Calculated properties

Crystal & Symmetry & Case & Functional & Remark & Result \\
\hline
CdRb4As2 & #166 & - & PET-OMAD-S+D3(BJ) (machine-learned potential) & - & bulk modulus B0 17 GPa \\
WBi2O6 & #41 & -4.5% biaxial strain in the (001) plane, other dimensions held & HSE06 & - & mean nearest-neighbour (NN) spacing 1.968 Å; shortest O nearest-neighbour distance 1.784 Å; longest O bond length in the first coordination shell 2.772 Å \\
GaWP & #5 & +3% biaxial strain in the (001) plane & r2SCAN & - & longest P bond length in the first coordination shell 3.189 Å; strain along the (001) plane normal -1.774 % \\
Zn4SiGeO8 & C2/m & - & SevenNet-l3i5+D3(BJ) (machine-learned potential) & - & enthalpy of formation -1.76 eV atom⁻¹ \\
Al3GaP4 & #25 & -1.5% biaxial strain in the (100) plane & GAM & - & softest optical mode frequency at q = 0 (negative if unstable) 99.48 cm⁻¹; ε∞ (isotropic average) 7.767; static refractive index n(0) averaged over directions 2.787 \\
YSe2 & P4/nmm & - & LDA & - & average volume per atom 21.5 Å^3/atom \\
Cu2CdGeS2Te2 & Ama2 & +2.4% biaxial strain in the (100) plane, other dimensions held & PBEsol & - & near-Fermi-level density of states (DOS, window half-width ≈ 0.4 eV) 0.213 states/eV per atom; elastic strain energy 11.17 meV per atom; average in-plane stress (tensile positive) 3.060 GPa \\
CoAsO4 & #30 & - & r²SCAN+rVV10 & - & Hill shear modulus 167.2 GPa; Young's modulus E in the Hill approximation 412.5 GPa; Poisson's ratio νH in the Hill approximation 0.233; polycrystalline P-wave velocity 8.764 km s⁻¹; transverse acoustic velocity vT in polycrystalline form 5.168 km s⁻¹ \\
PbInScCl6 & #149 & - & OFR2 & - & theoretical direct gap Eg,dir 2.946 eV \\
Co2Ti5 & #15 & -2% uniaxial strain along [010] & PBEsol & doubtful: the average over energy may be far from the value at the Fermi level itself, and can even change the other way & near-Fermi-level density of states (DOS, window half-width ≈ 0.4 eV) 1.057 states/eV per atom \\
Sn6Ge5Si & #156 & - & r²SCAN+rVV10 & - & near-Fermi-level density of states (DOS, window half-width ≈ 0.4 eV) 0.156 states/eV per atom \\
Te3Bi4 & #166 & - & rev-vdW-DF2 & - & average volume per atom 35.0 Å^3/atom \\